{"formula": "N2 adsorbed on the (111) face of iridium after preadsorption of 1.9 C5H4CH3 groups per nm²", "case": "simulation cell of 1.61 nm² in the surface plane", "xc": "RPBE//rev-vdW-DF2", "remark": "the same calculation in rev-vdW-DF2 missed its lab check on clean surfaces", "adsorption energy, with more negative values meaning stronger binding [eV]": -0.05}
{"formula": "hydrogen-passivated Si(100)-2×1 surface with one hydrogen atom on each dimer atom", "case": "etch step (*Si)2(*SiH)Si• + CCl4(g) → (*Si)2(*SiH)SiCl + CCl3(g) (the dangling bond taking Cl from CCl4), periodic slab with a lateral area of 1.18 nm²", "xc": "RPBE//r2SCAN+rVV10", "remark": "not checked against measurements", "E_ads = E(surface + reactant) − E(surface) − E(reactant) [eV]": 0.26, "ΔE_rxn with reactants and products at infinite separation [eV]": -1.29, "energy of the adsorbed products relative to the separated reactants [eV]": -1.18, "energy required to desorb the volatile reaction product [eV]": -0.12}
{"formula": "non-crystalline In–Ga–Zn oxide with [In]:[Ga]:[Zn] = 2:3:1", "case": "O atom (of a hydroxyl; neighbours In at 2.19 Å (which has 6 O), In at 2.20 Å (6 O), In at 2.32 Å (5 O); H at 1.005 Å; 1.01 Å from the defect) at interstitial H (charge +1; as a hydroxyl; nearest metals Ga at 2.6 Å, Zn at 2.6 Å, In at 2.7 Å, In at 2.7 Å and In at 2.7 Å)", "xc": "DFT (r2SCAN)", "remark": "such values missed their lab check; a learned potential made the glass; the structure isn't a minimum in HSE06; includes a lasting rearrangement of the glass", "¹⁷O QCC (C_Q) [MHz]": -4.50, "quadrupolar asymmetry": 0.73}
{"formula": "zircon-type hafnium silicate", "case": "titanium atom occupying a hafnium lattice site paired with a lanthanum atom occupying a hafnium lattice site (Ti_{Hf}–La_{Hf}), +1 charge state, S = 1, near-C1 symmetry", "xc": "PBEsol on HSE06 geometries", "total spin population on the Hf atoms [electrons]": -0.03, "total spin population on the La atoms [electrons]": 0.01, "total spin population on the O atoms [electrons]": 2.03, "total spin population on the Si atoms [electrons]": -0.01, "total spin population on the Ti atoms [electrons]": 0.00}
{"formula": "the gas-phase silylation Ti(CH3CH(CH3)O)4 + SiH4 → Ti(CH3CH(CH3)O)3(SiH3) + CH3CH(CH3)OH", "xc": "r2SCAN-D4//ωB97X-D3(BJ)", "remark": "not checked against measurements", "enthalpy of reaction at 298 K [kJ mol⁻¹]": 144.5}
{"formula": "reaction Ti(CH3)Cl3* → Ti(CH2)Cl3* + H* on Al-terminated γ-TiAl(110) precovered with 6.6 C2H5 per nm²", "case": "simulation cell of 1.37 nm² in the surface plane", "xc": "harmonic transition-state theory on optB88-vdW//rev-vdW-DF2", "remark": "the same calculation in rev-vdW-DF2 missed its lab check on clean surfaces' barriers; the surface itself rearranges; an adsorbed state may be short-lived; the layer rearranges into a higher form than its reference, and a lower one may exist; may include a further rebuilding of the surface; may be too fast, as any rise to the separated fragments isn't counted", "decadic logarithm of the forward rate coefficient in s⁻¹ at 200 °C": -17.2, "decadic logarithm of the forward rate coefficient in s⁻¹ at 300 °C": -12.2, "decadic logarithm of the forward rate coefficient in s⁻¹ at 400 °C": -8.6}
{"formula": "reaction Cu(cyclo[CCH2CH2CHCHCH2CH2CH])(hfac)* → Cu(hfac)* + cyclo[CCH2CH2CHCHCH2CH2CH]* on Al/Cu-terminated θ-CuAl2(101)", "case": "hfac: hexafluoroacetylacetonate", "xc": "harmonic transition-state theory on rev-vdW-DF2", "remark": "this method missed its lab check on barriers; the saddle has no imaginary mode on a rigid slab; the barrier may be too low, as DFT didn't follow the whole path", "decadic logarithm of the forward rate coefficient in s⁻¹ at 200 °C": 10.0, "decadic logarithm of the forward rate coefficient in s⁻¹ at 300 °C": 10.5, "decadic logarithm of the forward rate coefficient in s⁻¹ at 400 °C": 10.9, "log10 kb (s⁻¹ per site, unit coverages) at 300 °C": 4.6}
{"formula": "non-crystalline In–Ga–Zn oxide with [In]:[Ga]:[Zn] = 3:2:1", "case": "O atom (bonded to 2 In and 1 Ga; 3.06 Å from the defect) at an O vacancy (charge 0; the missing O was bonded to 3 In and 1 Ga; nearest metals Ga at 1.6 Å, In at 2.0 Å, In at 2.6 Å, In at 2.6 Å and In at 3.6 Å)", "xc": "DFT (r2SCAN)", "remark": "such values missed their lab check; a learned potential made the glass", "¹⁷O QCC (C_Q) [MHz]": 6.12, "quadrupolar asymmetry": 0.54}
{"formula": "monoclinic gallium oxide", "case": "lithium atom occupying a gallium lattice site paired with a chlorine atom occupying an oxygen lattice site (Li_{Ga}–Cl_{O}), charge 0, spin 1/2, on the Ga site with 4 O at a mean 1.84 Å and the O site with 3 Ga at a mean 1.91 Å, about C1 symmetry, nucleus: O with 3 Ga at 1.86 to 2.02 Å, 2.45 Å from the atom with the most spin", "xc": "DD-PBE0 on HSE06 geometries", "isotropic ¹⁷O hyperfine constant A_iso [MHz]": -39.5, "¹⁷O dipolar hyperfine coupling T (A∥ = a_iso + 2T) [MHz]": -26.5, "¹⁷O CQ [MHz]": 2.94, "net spin within the atom's Voronoi cell [electrons]": 0.150}
{"formula": "β-Si3N4(0001) (NH2: 6.0 nm⁻², NH: 6.0 nm⁻²)", "case": "band of the antisymmetric deformation of CH3 bonded to N (mixed with the antisymmetric deformation of CH3 bonded to C; 4 modes per cell) at the reacting site after the step N-H* + Mo(NtBu)2(NMe2)2 → N-Mo(NtBu)2(NMe2)* + HNMe2, lateral cell size 1.5 nm²", "xc": "r2SCAN+rVV10", "remark": "such values missed their lab check in r2SCAN+rVV10; the product may have lower forms", "ν̃_harm of the band's lowest-wavenumber component [cm⁻¹]": 1453, "harmonic wave number of the uppermost mode in the band [cm⁻¹]": 1490, "band position in the harmonic approximation with the electric vector perpendicular to the surface [cm⁻¹]": 1476, "harmonic frequency ω as probed by a surface-parallel IR field [cm⁻¹]": 1467}
{"formula": "non-crystalline In–Ga–Zn oxide with [In]:[Ga]:[Zn] = 1:3:6", "case": "O atom (neighbours Ga at 1.88 Å (which has 4 O), Zn at 1.97 Å (4 O), Zn at 2.04 Å (3 O), In at 2.13 Å (5 O); 2.62 Å from the defect) at an O vacancy holding one H (charge +1; as H on metal; the missing O was bonded to 1 Ga and 3 Zn; nearest metals Zn at 1.8 Å, Zn at 1.8 Å, Zn at 2.7 Å, Zn at 2.9 Å and Ga at 2.9 Å)", "xc": "r2SCAN ΔSCF", "remark": "not checked against measurements; a learned potential made the glass; includes a lasting rearrangement of the glass; without the cell's charged background, about 0.2 eV higher per unit of positive charge", "ΔBE(O 1s) relative to the O mean in the defect-free film [eV]": 0.85}
{"formula": "cubic yttrium oxide", "case": "copper atom occupying an yttrium lattice site (Cu_{Y}), Y sublattice position coordinated by 6 O atoms, mean separation 2.28 Å, total spin magnetization 2 μB (charge state 0), 1 μB (charge state -1), metastable state of the 0 defect", "xc": "DFT (r2SCAN)", "remark": "such barriers missed their lab check, and real ones can be far lower", "Marcus barrier for electron capture in charge state 0 [eV]": 1.48}
{"formula": "amorphous In-Zn oxide (In:Zn = 1:2)", "case": "O atom (bonded to 1 In and 3 Zn; 2.75 Å from the defect) at an O vacancy holding one H (charge -1; as H on metal; the missing O was bonded to 1 In and 3 Zn; nearest metals Zn at 1.9 Å, Zn at 2.1 Å, In at 2.3 Å, Zn at 2.4 Å and Zn at 2.8 Å)", "xc": "DFT (r2SCAN)", "remark": "such values missed their lab check; a learned potential made the glass; it may ionize in a larger cell; metals trap two of the electrons, and in HSE06 such forms are almost never as stable as charge +1", "¹⁷O QCC (C_Q) [MHz]": 1.82, "quadrupolar asymmetry": 0.53}
{"formula": "orthorhombic ZrSi2 (zirconium disilicide)", "sg": "Cmcm, No. 63", "case": "sulfur in an interstitial position (S_{i}), alternative low-energy site, S replacing and ejecting Si, coordinated by 3 Si and 4 Zr, displaced Si host atoms, 0.42 Å from closest ideal Si position", "xc": "DFT (r2SCAN)", "closest S-Si contact [Å]": 2.39, "closest S-Zr contact [Å]": 2.65}
{"formula": "clean AlN(10-10) surface", "case": "C atom (in C2H5Zn; bonded to 3 H and C) of the adsorbed product of the step ZnEt2 → ZnEt* + Et*, 1.08 nm⁻² coverage", "xc": "PBEsol ΔSCF on r2SCAN+rVV10 geometries", "remark": "not checked against measurements; the product may have lower forms", "shift in C 1s core-electron binding energy from that of C bonded to 3 H and C in gas-phase ZnEt2 [eV]": -0.33}
{"formula": "Zr adatom on a free-standing graphene sheet with a C monovacancy edged by 3 N dopants, one on each rim site", "case": "at the lowest-energy site", "xc": "r2SCAN+rVV10", "remark": "the spin state depends on the k-mesh", "Hirshfeld spin moment of Zr [μ_B]": 0.52, "total spin magnetic moment [μ_B]": 0.0}
{"formula": "bare m-HfO2(-111) surface", "case": "Br atom (in Br3Si; bonded to Si) of reacted SiBr4 (split into Br3Si (on Hf and O) and Br (on Hf)), 0.76 nm⁻² coverage", "xc": "PBEsol ΔSCF on r2SCAN+rVV10 geometries", "remark": "its lab check passed, but had no case like this; other products may be lower", "EB(Br 3d5/2) (adsorbate-free surface E_vac = 0, calibrated to one experimental line) [eV]": 75.89}
{"formula": "α-Al2O3", "sg": "R-3c", "case": "Y on Al's site next to Zn on Al's site, charge 0, spin 1/2, about C1 symmetry, nucleus: O with 2 Al at 1.83 to 1.90 Å, 1 Zn at 2.05 Å and 1 Y at 2.10 Å, 2.3 Å from the atom with the most spin", "xc": "r2SCAN on HSE06 geometries", "remark": "in a test radical the isotropic part was over 25% off the all-electron value", "isotropic ¹⁷O hyperfine constant A_iso [MHz]": -48.7, "¹⁷O dipolar hyperfine coupling T (A∥ = a_iso + 2T) [MHz]": -31.0}
{"formula": "HI* dissociation into H* and I* on F-covered Ru(0001) (11.8 F atoms nm⁻²)", "case": "simulation cell of 1.02 nm² in the surface plane", "xc": "r2SCAN+rVV10//rev-vdW-DF2", "remark": "the same calculation in rev-vdW-DF2 missed its lab check on clean surfaces' barriers", "forward activation barrier from the adsorbed reactant [eV]": 0.58, "reverse barrier referenced to the products adsorbed separately [eV]": 1.25}
{"formula": "anatase (titanium dioxide)", "case": "interstitial beryllium (Be_{i}) diffusion, path: the lowest for long-range travel, charge +2", "xc": "DFT-PBEsol", "remark": "not checked against measurements", "lowest principal component of the activation elastic dipole tensor, transition state minus the orientation average of the ground state (positive if the crystal expands) [eV]": -3.8, "intermediate principal component of the activation elastic dipole, saddle point minus orientation-averaged ground state (positive if it expands the crystal) [eV]": 1.2, "largest principal value of the saddle-point elastic dipole tensor relative to the orientationally averaged ground-state dipole tensor (positive for lattice expansion) [eV]": 6.9}
{"formula": "amorphous Al2O3 sandwiched between TaN(001) electrodes with 4.8 additional O atoms/nm²", "case": "Ta on Al's site (2.4 Å into the amorphous Al2O3 from the electrode's outer plane; nearest its centre are Ta at 0.0 Å, O at 1.9 Å and O at 1.9 Å) in a stack", "xc": "PBEsol on r2SCAN geometries", "remark": "atoms' shifts narrowly missed their lab check; one small model of the interface; the stack has a lower, rebuilt form", "defect-induced initial-state Al 2p core-level shift for one atom 3.4 Å from the defect center [eV]": 0.04, "initial-state contribution to the defect-induced Ta 4f binding-energy shift ΔEB, averaged over 2 atoms at a distance of 3.5 Å from the defect center [eV]": -0.23}
{"formula": "hexagonal Co (cobalt)", "sg": "P63/mmc, No. 194", "case": "cleavage along a (0001) plane decorated with O interstitials, oxygen sheet concentration 4.78/nm², equivalent to 1 in every 4 primitive planar cells, neutral supercell, split at an interlayer distance of 1.98 Å", "xc": "DFT-PBEsol", "largest local moment μ_max for a cleavage gap opened by 0.25 Å without relaxation [μ_B]": 1.74, "largest local moment μ_max for a cleavage gap opened by 0.45 Å without relaxation [μ_B]": 1.76, "largest local moment μ_max for a cleavage gap opened by 0.65 Å without relaxation [μ_B]": 1.78, "largest local moment μ_max for a cleavage gap opened by 0.9 Å without relaxation [μ_B]": 1.78, "largest local moment μ_max for a cleavage gap opened by 1.4 Å without relaxation [μ_B]": 1.82, "largest local moment μ_max for a cleavage gap opened by 2.2 Å without relaxation [μ_B]": 1.84}
{"formula": "Ru at the coincidence interface of Rh(111) with bcc Ta(110)", "case": "one solute atom per 0.75 nm², matched at 6:5 surface cells, rotated by 19.5°, Ta strained by -0.4% and -2.4%", "xc": "DFT (r2SCAN)", "remark": "this method missed its lab check; an idealized interface, with no sites tried inside the Ta; the host has moments that may be an artifact; the conductor would break within itself first", "change in Griffith work of interfacial separation per solute atom (Rice-Wang, negative if embrittling), solute on the tantalum fracture surface [eV]": -0.33, "W_sep(segregated) − W_sep(clean), solute on the Ta free surface [J m⁻²]": -0.07}
{"formula": "amorphous Ga-Zn oxide (Ga:Zn = 2:1)", "case": "O atom (bonded to 3 Ga; 2.98 Å from the defect) at an O vacancy (charge +2; the missing O was bonded to 3 Ga; nearest metals Ga at 2.0 Å, Ga at 2.5 Å, Ga at 3.1 Å, Ga at 3.5 Å and Ga at 3.5 Å)", "xc": "DFT (r2SCAN)", "remark": "such values missed their lab check; a learned potential made the glass", "¹⁷O QCC (C_Q) [MHz]": 7.05, "quadrupolar asymmetry": 0.08}
{"formula": "cubic CuZn", "sg": "Pm-3m, No. 221", "case": "fully relaxed (112)[-1-11] shear deformation", "xc": "DFT-PBEsol", "remark": "so low a stress is rough, and there may be a later peak", "Cauchy shear stress τ under 10.5% shear deformation [GPa]": 0.11}
{"formula": "gaseous SbH2(SiMe3)", "case": "name: dihydrido(trimethylsilyl)antimony", "xc": "binary-encounter-Bethe (BEB) theory on G0W0 levels//ωB97X-D3(BJ)", "remark": "not checked against measurements", "total electron-impact ionization cross section at 10 eV [Å²]": 0.402, "total electron-impact ionization cross section at 12 eV [Å²]": 1.50, "total electron-impact ionization cross section at 15 eV [Å²]": 4.02, "total electron-impact ionization cross section at 20 eV [Å²]": 8.89, "total electron-impact ionization cross section at 30 eV [Å²]": 15.1, "total electron-impact ionization cross section at 50 eV [Å²]": 19.0}
{"formula": "H2O2/HF oxidation of the Ge-Ge bond in Ge(GeH3)2(OH)-GeH3, a cluster model of germanium, in water", "case": "3 additional explicit water molecules, 1 M preassociated etchant, stepwise oxidation", "xc": "ωB97M-V/C-PCM//B3LYP-D4", "remark": "this method missed its lab check; the change with temperature is unreliable; ωB97M-V's barriers for Ge and SiGe are far above those from measured etch rates", "per-bond log10 TST rate (rate in s⁻¹) for 1 M preassociated etchant at T = 80 °C": -10.4}
{"formula": "diffusion of the Ti vacancy along the Σ13 (510)[001] symmetric tilt grain boundary in rock-salt TiN", "xc": "DFT-PBEsol", "remark": "not checked against measurements", "E_segr vs the same defect in bulk TiN (<0 = bound) [eV]": -0.46}
{"formula": "tetragonal Os2Al3", "sg": "I4/mmm, No. 139", "case": "freestanding 1.42-nm-thick (001)-oriented thin film, 10 atomic layers thick, Al surface and Os subsurface layers 1.26 Å apart on each side before relaxation, [010] transport at 300 K, resolved by projection onto atom-centered spheres", "xc": "DFT (r2SCAN)", "layer-resolved ballistic conductance fraction (layer 1 from the top, Al plane) [%]": 1.7, "layer-resolved ballistic conductance fraction (layer 2 from the top, Os plane) [%]": 26.0, "layer-resolved ballistic conductance fraction (layer 3 from the top, Al plane) [%]": 0.8, "layer-resolved ballistic conductance fraction (layer 4 from the top, Os plane) [%]": 19.9, "layer-resolved ballistic conductance fraction (layer 5 from the top, Al plane) [%]": 1.6}
{"formula": "cubic gallium phosphide", "case": "phosphorus-on-gallium antisite defect (P_{Ga}), spin state with total moment 0 μB for defect charge +2 and 1 μB for defect charge +1", "xc": "HISS", "remark": "such barriers missed their lab check, and real ones can be far lower", "classical hole capture barrier at charge +1 from the configuration coordinate diagram [eV]": 0.18, "Marcus activation energy for hole capture by the defect in charge state +1 [eV]": 0.27}
{"formula": "non-crystalline In–Ga–Zn oxide with [In]:[Ga]:[Zn] = 1:3:2", "case": "Zn atom (bonded to 5 O; 3.53 Å from the defect) at an O vacancy (charge 0; the missing O was bonded to 2 Ga and 1 Zn; nearest metals Ga at 1.5 Å, Ga at 1.6 Å, Zn at 1.9 Å, Ga at 3.5 Å and Zn at 3.5 Å)", "xc": "DFT (r2SCAN)", "remark": "such values missed their lab check; a learned potential made the glass", "⁶⁷Zn quadrupole coupling C_Q (eQV_zz/h) [MHz]": -24.4, "quadrupolar asymmetry": 0.20}
{"formula": "a single Al adatom on Pt(100)", "xc": "r2SCAN+rVV10", "remark": "this method missed its lab check on barriers", "Ed (hopping, easiest direction) [eV]": 1.394, "adatom–substrate atom exchange barrier [eV]": 0.562}